Li2AlB5O10 in P21/c; r2SCAN shifted to the HSE06 gap; refractive index at 589 nm (along c): 1.53; refractive index at 589 nm (along a): 1.54; refractive index at 589 nm (along b): 1.58
Cs2RbNpO5 in Immm; r2SCAN shifted to the HSE06 gap; refractive index at 589 nm (along a): 1.92; refractive index at 589 nm (along b): 1.91; refractive index at 589 nm (along c): 1.94